{"formula": "(CH₃)₃CNH₂* → CH₃C(CH₂)(CH₃)NH₂* + H* on Rh(111) precovered with 3.0 CH₂CHCH₂/nm²", "case": "supercell area of 1.01 nm²", "xc": "harmonic transition-state theory on RPBE//rev-vdW-DF2", "remark": "the layer rearranges into a higher form than its reference, and a lower one may exist; may be too fast, as any rise to the separated fragments isn't counted; the reactant is unbound in this method, so this means little", "log10 of the forward rate constant in s⁻¹ at 200 °C": -0.8, "log10 of the forward rate constant in s⁻¹ at 300 °C": 1.5, "log10 of the forward rate constant in s⁻¹ at 400 °C": 3.2}